* amorphous HfO2 film surface with an areal OH density of 6.7/nm², reaction O-H* + MoCl5 → O-MoCl4* + HCl at a full inhibitor layer of trimethoxy(propyl)silane (bound by Si(nPr)(OMe)3 + H* → SiC5H13O2* + CH4O; 2.5 per nm²), 1.19 nm² cell, gas at 10 Pa: transition-state theory on rev-vdW-DF2//r²SCAN+rVV10 (remark: not checked against measurements; from a constrained structure, not a true saddle; one patch of a glass that a learned potential made; the true top may be higher; with estimated vibrations) log10(k/s⁻¹) from the adsorbed state at 400 °C -3.2
* clean (100)-oriented TiN surface, Mo(CO)6 adsorbed on a full inhibitor layer of octylphosphonic acid (bound by OctPO3H2 → PC8H18O3* + ½ H2; 5.0 per nm²), 1.78 nm² cell: r²SCAN+rVV10 (remark: not checked against measurements) E_ads of the molecule (negative = bound) -0.55 eV
* amorphous SiO2 with 4.1 OH per nm², reaction O-H* + Ru(EtCp)2 → O-Ru(EtCp)* + EtCpH (Ru(EtCp)2 = bis(ethylcyclopentadienyl)ruthenium) at a full inhibitor layer of trimethoxy(propyl)silane (bound by Si(nPr)(OMe)3 + H* → SiC5H13O2* + CH4O; 2.8 per nm²), less one molecule per cell,, 1.45 nm² cell, gas at 10 Pa: transition-state theory on rev-vdW-DF2//r²SCAN+rVV10 (remark: not checked against measurements; one patch of a glass that a learned potential made; the slab has a lower form; with estimated vibrations) base-10 logarithm of the product desorption rate constant in s⁻¹ at 250 °C 8.8
* bare copper(111), reaction Mn(iPr-amd)2 → C16H33MnN4* + H* (by C-H scission; Mn(iPr-amd)2 = bis(N,N'-diisopropylacetamidinato)manganese), 1.48 nm² cell, gas at 10 Pa: transition-state theory on r²SCAN+rVV10 (remark: this method missed its lab check on sticking probabilities; crowded by its periodic images; with estimated vibrations) log10 of the reverse rate constant in s⁻¹ at 250 °C 7.9, log10 of the reaction probability per impingement at T = 250 °C 0.0
* amorphous Al2O3 film surface with an areal OH density of 7.2/nm², reaction [C8H11O2Si]* + Mo(CO)6 → [C8H11O2Si]Mo(CO)5* + CO at a full inhibitor layer of trimethoxy(phenyl)silane (bound by SiPh(OMe)3 + H* → SiC8H11O2* + CH4O; 1.8 per nm²), 1.11 nm² cell: rev-vdW-DF2//r²SCAN+rVV10 (remark: not checked against measurements; one patch of a glass that a learned potential made; the slab has a lower form) E_TS − E(separated reactants) 0.89 eV, reaction barrier from the adsorbed state 1.34 eV, reaction energy from the separated reactants to the adsorbed products 0.43 eV, reaction energy between isolated reactants and isolated products 0.53 eV
* bare ruthenium(0001), reaction SiC4H10* + SiC4H9* + H* → Si2C4H11* + C4H9* at a full inhibitor layer of butylsilane (bound by SiH3(nBu) → SiC4H10* + H2; 6.3 per nm²), 1.57 nm² cell: transition-state theory on r²SCAN+rVV10 (remark: this method missed its lab check on layers' densities and losses; with estimated vibrations) Arrhenius activation energy E_a,f of the forward step, T = 250 °C 2.52 eV, common logarithm of the preexponential factor (in s⁻¹) of the forward rate constant at 250 °C 13.4, 250 °C rate constant in the forward direction, as log10(k/s⁻¹) -10.9, log10 of the site-normalized forward reaction rate in s⁻¹ at 250 °C, treating the reaction as irreversible -10.9
* amorphous Si3N4 with 4.3 NH2 and 4.3 NH per nm², reaction N-H* + SiHCl3 → N-SiHCl2* + HCl, 1.16 nm² cell, gas at 10 Pa: transition-state theory on ωB97M-V//r²SCAN+rVV10 (remark: r2SCAN+rVV10 missed its lab check on sticking probabilities; a lower path may exist; an adduct forms first, over the path's highest saddle; its edge-sharing tetrahedra may be unusually reactive; one patch of a glass that a learned potential made; the slab has a lower form) log10 of the reaction probability per impingement at T = 250 °C -3.3
* W(110), with half a layer of O in threefold hollows (2×1), inhibitor layer of butanethiol (bound by BuSH → C4H9S* + ½ H2), 1.70 nm² cell: r²SCAN+rVV10 (remark: this method missed its lab check on layers' densities and losses) full-layer coverage, until sites run out or further molecules gain over 1.3 eV less than the first 5.3 molecules per nm²
* wurtzite CoO(0001) with 5.7 bridging OH per nm² (a model of cobalt's native oxide), reaction Ru(EtCp)2 → C14H17Ru* + H* (by C-H scission, and then H2O leaves to the gas; Ru(EtCp)2 = bis(ethylcyclopentadienyl)ruthenium) at a full inhibitor layer of (dimethylamino)trimethylsilane (bound by SiMe3(NMe2) + H* → SiC3H9* + C2H7N; 2.8 per nm²), less one molecule per cell,, 1.40 nm² cell, gas at 10 Pa: transition-state theory on HSE06-D3(BJ)//r²SCAN+rVV10 (remark: not checked against measurements; with estimated vibrations) Arrhenius activation energy referenced to the adsorbed state at 250 °C 0.79 eV, log10(k/s⁻¹) from the adsorbed state at 250 °C 4.9, log10 of the reverse rate constant in s⁻¹ at 250 °C 11.7, Arrhenius activation energy for desorption of the gaseous product at 250 °C 0.56 eV, base-10 logarithm of the product desorption rate constant in s⁻¹ at 250 °C 11.7, log10 of the reaction probability per impingement at T = 250 °C -4.5
* bare molybdenum(110), MoO2Cl2 adsorbed on a full inhibitor layer of octylphosphonic acid (bound by OctPO3H2 → PC8H18O3* + ½ H2; 5.9 per nm²), 1.54 nm² cell: r²SCAN+rVV10 (remark: not checked against measurements) E_ads of the molecule (negative = bound) -0.60 eV
* amorphous WO3 with 4.1 OH per nm² (a model of tungsten's native oxide), MoO2Cl2 adsorbed on a full inhibitor layer of trimethoxy(propyl)silane (bound by Si(nPr)(OMe)3 + H* → SiC5H13O2* + CH4O; 2.0 per nm²), less one molecule per cell,, 1.46 nm² cell: r²SCAN+rVV10 (remark: not checked against measurements; one patch of a glass that a learned potential made) E_ads of the molecule (negative = bound) -0.90 eV